First-principles data

1. Mo(110), with half a layer of O in threefold hollows (2×1), reaction ZnEt2 → ZnEt* + Et* (dissociative adsorption), 1.12 nm² cell: r2SCAN+rVV10 d(Zn–C) at the TS (bond cleaved) 2.15 Å, minimum possible magnitude of the imaginary frequency at the saddle point 73 cm^-1